## W2CdZnO8 [P2]
GGA-PBE results
computed smallest direct gap: 2.981 eV

## RbN2 [I4/mmm], -1.5% (100) biaxial strain
PET-OMat-S (machine-learned potential) results
remark: without LO-TO splitting
highest zone-center phonon: 1955 cm⁻¹

## BiCd2AsTe6 [P31m]
MACE-MPA-0 (machine-learned potential) results
volume: 33 Å³ per atom

## BiTl [R-3m]
GGA-PBEsol results
remark: doubtful
energy relative to the CsCl type structure: -44.86 meV/atom

## ZrTiSe4 [P-4m2]
GGA-PBE results
density: 5.496 g/cm³
mean distance to the nearest neighbour: 2.639 Å
lattice constant a: 4.559 Å
lattice constant c: 6.615 Å
mean distance from the Se site to its 2 nearest neighbours: 2.639 Å

## GaScAs2 [R-3m]
GGA-PBE results
density of states within about 0.2 eV of the Fermi level: 0.415 states/eV per atom
mean Fermi velocity: 5.064 10⁵ m/s

## SnHgSeTe, sheet
PET-OMat-S (machine-learned potential) results
remark: doubtful: it includes the strain energy of another functional's geometry
formation energy: -0.2 eV per atom

## ZnPbS2 [P3m1]
r²SCAN results
electron effective mass: 0.46 electron masses

## Cu3AgTa2 [P3m1]
optB86b-vdW results
volume: 15 Å³ per atom

## ordered Sn0.125Si0.875 [Cm], +4.5% axial strain along [100] at fixed cross-section
r²SCAN results
uniaxial stress, positive in tension: 7.182 GPa

## AlMg [P2/m]
GGA-PBE results
density of states within about 0.2 eV of the Fermi level: 0.451 states/eV per atom

## GeBrI, two-dimensional crystal, +1% in-plane biaxial strain
GGA-PBEsol results
remark: doubtful
ionization energy: 6.4 eV